Simulation summary

optB88-vdW predicts that Ca4LaY3Ir4Zn4 in C2 (remark: doubtful: it includes the strain energy of another functional's geometry) has a ΔEf of -0.55 eV per atom.
LDA predicts that MgZrCo2 in Fm-3m, #225 (remark: doubtful: it includes the strain energy of another functional's geometry) has a ΔEf of -0.09 eV per atom.
PBEsol gives La4PdPSe2 in P2/m, #10 a ΔEf of -1.55 eV per atom.
SG4 gives Pt8CuAg3Ga4 in Immm, #71 (remark: doubtful: it includes the strain energy of another functional's geometry) a ΔEf of -0.38 eV per atom.
N12 gives Hf2Ti2Cr3N7 in R3m, #160 (remark: doubtful: it includes the strain energy of another functional's geometry) a ΔEf of -1.07 eV per atom.
r²SCAN gives Au2Sn in I4/mmm, #139 a ΔEf of -0.04 eV per atom.
r²SCAN predicts that PtCo3Rh2Al6 in Amm2, #38 (remark: doubtful: it includes the strain energy of another functional's geometry) has a ΔEf of -0.84 eV per atom.
r²SCAN gives Sc3SiSe2 in C2/c, #15 a ΔEf of -1.56 eV per atom.